First-principles data

O vacancy near the interface of HfO2/SiO2 on Si(001) (model 2), 2.8 Å inside a-SiO2, from interface 3, the second interface of SiO2 with HfO2, at a 2-fold Si-coordinated site by r2SCAN meta-GGA (remark: one site in one model; shallow levels aren't counted) → stable charge q for E_V ≤ E_F ≤ E_C of Si 0.00 e
O interstitial near the Si(001) interface with SiO2, 0.1 Å into the amorphous SiO2 from interface 1, bonded to 2 Si at charge 0 by HISS (remark: one site in one model; shallow levels aren't counted) → stable charge q for E_V ≤ E_F ≤ E_C of Si 0.00 e